First-principles data

We ran TASK on a sheet of germanium(II) oxide (Pmn2_1, no. 31) (N = 2 layers) and found that its electron affinity (EA) is 2.71 eV.
We ran GAM on AsNiO4(110) surface (I4_1md, no. 109) (film 13.2 angstroms in thickness) and found that its electron affinity (EA) is 7.17 eV.
We ran r2SCAN on BaBiHgNa(110) surface (F-43m, no. 216) (film 14.1 angstroms in thickness) and found that its electron affinity (EA) is 2.76 eV.
When cobalt phosphosulfide(010) surface (P2_1/c, no. 14) (film 13.4 angstroms in thickness) is calculated with r2SCAN+rVV10, the electron affinity (EA) is 4.91 eV.
We ran r2SCAN+rVV10 on CdO3Sr2(10-10) surface (P-3m1, no. 164) (film 12.3 angstroms in thickness) and found that its electron affinity (EA) is 2.20 eV.
We ran r2SCAN on a neutral Te vacancy defect (site 2 of 2) in a sheet of ordered MoSe1.6Te0.4 (30-atom supercell) (remark: doubtful) and found that its electron affinity (EA) is 4.46 eV.
When the (100) surface of HfTiS4 (P21) (5.8 Å film) is calculated with r2SCAN, the electron affinity (EA) is 5.39 eV.
We ran vdW-DF2 on a sheet of PtSe6Sn2 (P-31m, no. 162) (N = 4 layers) and found that its electron affinity (EA) is 5.03 eV.
When PdRb2SSe(100) surface (Cmc2_1, no. 36) (film 7.4 angstroms in thickness) is calculated with MS-PBEl, the electron affinity (EA) is 1.68 eV.
When the (100) surface of InGa5N6 (C2) (9.7 Å film) is calculated with PBEsol, the electron affinity (EA) is 4.62 eV.
When magnesium acetylide(110) surface (P4_2/mnm, no. 136) (film 13.9 angstroms in thickness) is calculated with LDA, the electron affinity (EA) is 4.38 eV.
When a (11-20) film of As2AuCs3K2 (film thickness ~9 Å, plane indexed on the ordered lattice, In replacing the outermost Au atoms) is calculated with r2SCAN, the electron affinity (EA) is 2.39 eV.
When Cl4KTl(001) surface (I4_1/a, no. 88) (film 3.8 angstroms in thickness) is calculated with PBEsol, the electron affinity (EA) is 4.64 eV.
When ordered Cs0.5Rb0.5BrF(110) surface (I4mm, no. 107) (film 11.8 angstroms in thickness) is calculated with HISS, the electron affinity (EA) is 2.51 eV.
When a sheet of ordered BiSbSe0.5S0.5Te2 is calculated with PBEsol, the electron affinity (EA) is 4.43 eV.
We ran HSE06 on Pb4SSe4Sn(010) surface (C2/m, no. 12) (film 4.3 angstroms in thickness) and found that its electron affinity (EA) is 3.03 eV.
We ran r2SCAN on the (010) surface of BiGaSe3 (P21/m) (11.7 Å film) (remark: doubtful: the cells may differ in a second way, such as a distortion that only some of them made, so their differences needn't come from the stated change) and found that its electron affinity (EA) is 4.15 eV.
We ran rVV10 on a sheet of GeGaSbSe (P3m1) (1 layer) (remark: doubtful) and found that its electron affinity (EA) is 4.61 eV.
We ran HSE12s on a Hf-on-Zr substitution in a sheet of I2Se2Zr (16.7% Hf doping) and found that its electron affinity (EA) is 4.27 eV.
We ran rVV10 on a sheet of InGeTe3 (P-31m) (1 layer) and found that its electron affinity (EA) is 4.66 eV.
When BeHgS2(110) surface (I-42d, no. 122) (film 3.8 angstroms in thickness) is calculated with TASK, the electron affinity (EA) is 3.30 eV.
We ran HSE06 on Bi2FInO4(010) surface (C2/m, no. 12) (film 5.1 angstroms in thickness) and found that its electron affinity (EA) is 3.71 eV.
When a sheet of ordered Hf0.5Zr0.25Ti0.25S2 (Pm, no. 6) (1-layer) is calculated with r2SCAN+D3(BJ), the electron affinity (EA) is 5.60 eV.
When scheelite scandium vanadate(001) surface (film 10.5 angstroms in thickness) is calculated with HSE06, the electron affinity (EA) is 4.80 eV.